First-principles data

1. InSb (F-43m) with Te on 3.12% of the Sb sites (4.5×10²⁰ cm⁻³), periodic array of neutral dopants, at the undoped r2SCAN+rVV10 lattice, no spin-orbit coupling: r2SCAN (remark: the same calculation in HSE06 missed its lab check) theoretical shift in bandgap energy from the undoped to the doped crystal (host-like band edges) -0.004 eV
2. (101)-oriented alpha-cristobalite SiO2 with 4.9 Q3 Si-OH surface sites per nm², band of the symmetric Si-C stretch of CH3 bonded to Si (one mode per cell) at the reacting site after the step O-H* + SiMe3(NMe2) → O-SiMe3* + HNMe2, A_cell = 1.6 nm²: HSE06-D3(BJ) (remark: the product may have lower forms) mean length of the bonds involved in the stretch 1.862 Å
3. H-terminated Si(110) (one H per surface Si) after addition of 3.2 HCl per nm², recoil ejection of Cl from the surface, outermost Cl atom with 1 Cl-Si bond to the surface, recoil along the outward surface normal, 1.25 nm² cell, 0 K: r2SCAN initial length of the Cl–Si bond to the surface 2.05 Å, Bader partial charge on the recoil chlorine atom before it is kicked -0.74 e
4. hydroxylated monoclinic HfO2(001), with 7.6 bridging OH per nm², Al atom (bonded to 3 Cl, and to O of the surface) of intact adsorbed AlCl3, coverage 0.95 per nm²: PBEsol ΔSCF on r²SCAN+rVV10 geometries (remark: not checked against measurements; at best metastable, as a reacted form is lower) ΔBE(Al 2p3/2) vs. gas-phase AlCl3 (reference Al bonded to 3 Cl) -2.71 eV
5. alpha-aluminum oxide, F-for-O substitution, charge -1, C1 symmetry, atom: the defect's F, with 2 Al as neighbours: r2SCAN highest local vibrational mode (LVM) frequency with only this atom allowed to move 550 cm⁻¹, Einstein wavenumber along the intermediate principal axis (all other atoms fixed) 399 cm⁻¹, lowest vibrational wavenumber from the single-atom partial Hessian (all other atoms frozen) 341 cm⁻¹
6. the reaction Rh(acac)3* → Rh(acac)2* + acac* on Rh(111) precovered with 0.6 acac per nm², 1.57 nm² cell, acac: acetylacetonate: RPBE//rev-vdW-DF2 (remark: an earlier saddle may be higher; the clean surface's value is doubtful) change in apparent activation energy relative to the clean surface, both measured from the gas phase 1.11 eV
7. cubic ruthenium metal [Fm-3m, #225], uniaxial tension along [111] superimposed on a constant hydrostatic pressure of 8 GPa, other stress components relaxed, stress and strain relative to the hydrostatic state: r2SCAN (remark: past the first instability in r2SCAN) lateral strain normal to both the tensile axis and [1-10] at 20% elongation -2.8 %, lateral strain normal to both the tensile axis and [1-10] at 22.5% elongation -3.1 %, lateral strain normal to both the tensile axis and [1-10] at 25% elongation -3.4 %
8. monoclinic zirconium dioxide [P21/c, #14], Ga-for-Zr substitution adjacent to a La-for-Zr substitution, charge -1, spin 1/2, about C1 symmetry, nucleus: Zr with 7 O at 2.03 to 2.37 Å, 2.14 Å from the atom with the most spin: r²SCAN on HSE06 geometries (remark: this charge is never the stable one; the isotropic part is numerically unsure by about 3 MHz; the isotropic part lacks core polarization; in a test radical the isotropic part was over 25% off the all-electron value) isotropic hyperfine parameter a for zirconium-91 12.3 MHz
9. GaAl3P4 [P-43m], Sb on Al's site, an ordered alloy: DD-RSH-CAM (remark: a charge may not be stable) lowest stable defect charge state -1 e
10. amorphous In-Zn mixed oxide with a molar In-to-Zn ratio of 1:3, O atom (bonded to 2 In and 2 Zn; 2.79 Å from the defect) at interstitial H (charge -1; as a hydroxyl; nearest metals Zn at 2.4 Å, Zn at 2.7 Å, Zn at 2.7 Å, In at 2.8 Å and In at 2.9 Å): r2SCAN (remark: not checked against measurements; a learned potential made the glass; it may ionize in a larger cell; metals trap two of the electrons, and in HSE06 such forms are almost never as stable as charge +1; includes a lasting rearrangement of the glass; without the cell's charged background, about 0.2 eV higher per unit of positive charge; with the core hole its sign may differ) initial-state O 1s core-level binding energy shift relative to the O average in the defect-free film -0.09 eV, initial-state contribution to the O 1s binding energy shift, referenced to the same atom with no defect present -0.03 eV
11. dissociation of adsorbed CH2N(CH)CH2CH2N into adsorbed CHN(CH)CH2CH2N and H on the Co/Si-terminated CoSi2(110) surface: harmonic transition-state theory on optB88-vdW//rev-vdW-DF2 (remark: the same calculation in rev-vdW-DF2 missed its lab check on barriers) log10 of the forward rate constant in s⁻¹ at 200 °C 8.5, log10 of the forward rate constant in s⁻¹ at 300 °C 9.4, log10 of the forward rate constant in s⁻¹ at 400 °C 10.1, lg(k_rev/s⁻¹) at 300 °C, site-normalised, unit coverages 7.9
12. indium on the phosphorus site near the Al2O3/indium-terminated InP(001) interface, 7.8 Å into the InP from interface 2, the lower cation-terminated (001) face of InP against Al2O3, at a site bonded to 4 In, Fermi level at the VBM of InP, against tetragonal In and black P: HSE06 (remark: one site in one model; includes a wider rearrangement of the stack; its depth differs with its charge; a hybrid's energy for a metal is a doubtful reference; not checked against measurements) ΔHf (q = +4) 1.67 eV
13. clean β-Ga2O3(010) slab, surface Ga atom (bonded to 3 O, and to Cl of the adsorbate; level with the adsorbate-free surface's top heavy atom; one of 3 alike) beside reacted SiH2Cl2 (split into SiH2 (on O) and 2 × Cl (on Ga)), adsorption density 0.73 nm⁻²: HSE06 ΔSCF on r²SCAN+rVV10 geometries (remark: its lab check passed, but had no case like this; the surface is metastable, as it has a lower form; other products may be lower) Ga 2p3/2 BE shift from the substrate signal 0.67 eV
14. amorphous In-Ga oxide (In:Ga = 2:1), O atom (bonded to 3 In; 2.95 Å from the defect) at an O vacancy holding one H (charge +1; as H on metal; the missing O was bonded to 2 In and 1 Ga; nearest metals Ga at 1.9 Å, In at 2.1 Å, In at 2.7 Å, In at 3.3 Å and In at 3.5 Å): r2SCAN (remark: not checked against measurements; a learned potential made the glass; without the cell's charged background, about 0.2 eV higher per unit of positive charge; with the core hole its sign may differ) initial-state O 1s core-level binding energy shift relative to the O average in the defect-free film 0.11 eV, initial-state contribution to the O 1s binding energy shift, referenced to the same atom with no defect present 0.20 eV
15. an isolated pair of neutral Tc and Re atoms, lowest electronic state found, spin-unrestricted: scalar-relativistic MP2 (remark: less sure, as one determinant describes the pair poorly; unlike r2SCAN's) net number of unpaired electrons at 1.6 Å 0.00
16. silicon vacancy close to the Si(001)/HfO2 interface, 0.3 Å into the Si from interface 2, the lower (001) face of Si against HfO2, at a site bonded to 2 O + 2 Si, Fermi level at the VBM of Si, against Si: r2SCAN (remark: one site in one model; includes a wider rearrangement of the stack; not checked against measurements) ΔHf (q = +2) 1.49 eV, ΔHf (q = 0) 1.29 eV, ΔHf (q = -1) 2.28 eV